Simulation summary

* Nb-doped Σ3 (111)[1-10] symmetric tilt grain boundary in bcc Mo, site of lowest segregation energy, one solute atom per 0.69 nm²: DFT (r2SCAN) nearest Mo neighbour distance from the Nb solute 2.70 Å, QTAIM charge of the Nb solute 0.74 e, V_Vor(Nb solute) 17.7 Å³